Fm-3m Co2FeAl(111) on P63/mmc NiSb(0001) by r2SCAN+rVV10 -> shortest distance across 2.41 Å, contact potential -0.56 eV
MoO2(100) [P42/mnm]/Cu2HgSiS4(010) [Pmn21] interface by r2SCAN+rVV10 -> shortest distance across 2.06 Å, interface dipole 0.50 eV
BaGeO3(001) [P212121]/AgScSe2(10-12) [P-3m1] interface by r2SCAN+rVV10 -> work of separation 0.89 J/m², shortest distance across 2.05 Å, interface dipole -2.65 eV
TiNiGa on Ge(001) by r2SCAN with HSE06 band edges (remark: this method failed its lab check) -> electron barrier 0.56 eV, hole barrier 0.09 eV
Mo2C(101) [Pbcn]/BaNiF6(11-20) [R-3m] interface by r2SCAN+rVV10 -> shortest distance across 1.96 Å, interface dipole -3.07 eV
Pt on GaAs(110) by r2SCAN with HSE06 band edges (remark: this method failed a lab check: a barrier's change between two contacts on one III–V crystal; this method failed a lab check: a barrier's change between two nitrides or other such compounds on Si or Ge) -> electron barrier 0.70 eV, hole barrier 0.53 eV [measured: Pt on GaAs: Schottky barrier for electrons 0.94 eV (film, n-type epitaxial layer), Schottky barrier for holes 0.48 eV (p-type, vacuum-cleaved surface, capacitance-voltage)]
Fm-3m YB12(110) on Fd-3m Gd2Sn2O7(110) by r2SCAN+rVV10 -> shortest distance across 1.31 Å, interface dipole -0.18 eV
Y2SiO5(11-1) [C2/c]/BaTe3(101) [P-421m] interface by r2SCAN+rVV10 -> work of separation 1.02 J/m², shortest distance across 2.45 Å, interface dipole -0.70 eV
interfacial S_Ge or S_Si defect in the Si0.5Ge0.5/Si(110) heterostructure, incorporated dose: 1.19x10^14 at/cm2 by DFT (r2SCAN) (remark: the alloy is an ordered stand-in) -> energy relative to the main interface site (as an interstitial, in the interior of Si) 0.15 eV, energy relative to the main interface site (in place of Si, in the interior of Si) 0.07 eV, energy relative to the main interface site (in place of Si, in the fifth atomic layer of Si) 0.07 eV, energy relative to the main interface site (in place of Si, in the third atomic layer of Si) 0.07 eV, energy relative to the main interface site (in place of Si, in the second atomic layer of Si) 0.06 eV, energy relative to the main interface site (in place of Si, in the first atomic layer of Si) 0.11 eV
TiSe2/single-layer α-In2Se3 (octahedral In down) junction by r2SCAN+rVV10 with HSE06 band edges (remark: this method failed a lab check: a barrier's change between two contacts, against spectra) -> electron barrier 0.127 eV, hole barrier 1.41 eV
R-3m Bi(0001) on F-43m BeTe(110) by r2SCAN+rVV10 -> shortest distance across 2.97 Å, interface dipole -0.10 eV
amorphous SiO2/largely crystalline HfO2 with a layer of Rb-Ta oxide containing 50% Rb and 50% Ta by DFT (r2SCAN) (remark: a learned potential made the glass) -> threshold shift -1.180 V, added thickness 3.109 Å, energy per cation from its crystalline oxide -1.193 eV
β-(InxGa1−x)2O3 (x = 0.125)/β-Ga2O3 heterojunction, strained to β-Ga2O3 (−201) by a dielectric-dependent hybrid with spin–orbit coupling (remark: this method failed a lab check: barrier for holes) -> hole barrier from the first layer into the second 0.145 eV
LaCuOS(101) [P4/nmm]/Ba4Sb2O(001) [I4/mmm] interface by r2SCAN+rVV10 -> work of separation 0.74 J/m², shortest distance across 2.51 Å, interface dipole -1.39 eV
TiAl(101) on top of S-terminated Ti2SC(0001) (211 MAX type) by r2SCAN+rVV10 -> work of separation 2.90 J/m², work of adhesion (at most twice the metal's surface energy) 2.90 J/m², contact angle 65 degrees, spacing 1.90 Å
Ir(001) on MgO(110) (rock salt structure) by r2SCAN+rVV10 (remark: this method failed a lab check: a work of adhesion's change between two substrates) -> work of separation 2.17 J/m², work of adhesion (at most twice the metal's surface energy) 2.17 J/m², contact angle 113 degrees
Be in place of Ga at the interface of Pt(311) on GaN(10-10), 2.02×10¹⁴ per cm² by DFT (r2SCAN) (remark: the reference site may not be converged; an idealized interface; this method failed its lab check on Si and Ge) -> segregation energy (from the interior of GaN) -1.33 eV
CdP2(100) [Pna21] grown on Ca4Sb2O(001) [I4/mmm] by r2SCAN+rVV10 with HSE06 band edges -> valence offset (film less substrate) -0.32 eV, conduction offset (film less substrate) 0.43 eV
CdBr2(0001) [P63mc] [4H polytype]/CuInO2(01-12) [R-3m] interface by r2SCAN+rVV10 -> work of separation 0.34 J/m², shortest distance across 3.10 Å, interface dipole -0.43 eV
InxAl1−xAs (x = 0.625)/In0.5Ga0.5As0.625Sb0.375 heterojunction, strained to InP (001) by HSE06 with spin–orbit coupling -> electron barrier from the first layer into the second -0.165 eV, hole barrier from the first layer into the second -0.605 eV, calculated first layer's gap 1.149 eV, calculated second layer's gap 0.378 eV
WP2(010) [Cmc21]/B6As(10-11) [R-3m] by r2SCAN+rVV10 with HSE06 band edges (remark: this method failed a lab check: a barrier's change between two metals on one substrate) -> electron barrier 1.49 eV, hole barrier 1.90 eV
NbNi3/Ge(110) by DFT (r2SCAN) -> interface energy 0.75 J/m²
Ta2C/H-terminated diamond(111) by DFT (r2SCAN) -> interface energy 2.53 J/m²
LiPb(10-11) [R-3m]/As2Te3(201) [C2/m] interface by r2SCAN+rVV10 (remark: this method failed a lab check: work of separation) -> work of separation 0.82 J/m²